Calculated properties

formula & space group & system & method & elastic stiffness C′_33 (x′_3 along the plane normal) [GPa] \\
\hline
MoTe$_{2}$ & P6$_{3}$/mmc & brittle cleavage parallel to the (0001) crystallographic plane, 2H, Te/Te termination, interplanar spacing 3.52 Å at the cut & r²SCAN+rVV10 & 43 \\